Computed values

GGA-PBEsol run on CdMgS4Zn2 [R3m], Al replacing Zn (site 1 of 2), 1 in 8 finished: theoretical max. energy gap near E_F = 1.579 eV, theoretical E_gap (HOMO-LUMO) = 0.000 eV
GGA-PBEsol run on Ge3Si2Sn [P3m1], Sb replacing Sn, 1 in 4 finished: unit-cell parameter a = 4.071 Å, lattice constant c = 9.964 Å, average distance from the dopant site to its 4 nearest neighbors = 2.611 Å, volume change per atom = 0.357 %